First-principles data

When an O atom (bonded to 2 In, 1 Ga and 1 Zn; 2.81 Å from the defect) at interstitial H (charge -1; as H on metal; nearest metals Zn at 1.6 Å, Zn at 1.9 Å, In at 2.5 Å, Zn at 2.7 Å and In at 2.8 Å) in amorphous InGaZnO₄ cooled from the melt at 3 K/ps is calculated with HSE06 on r2SCAN geometries (remark: such values missed their lab check; a learned potential made the glass; usually not the lowest form at this charge; includes a lasting rearrangement of the glass; the sign means little, as η is near 1), the ¹⁷O NMR quadrupolar coupling parameter C_Q is 1.68 MHz.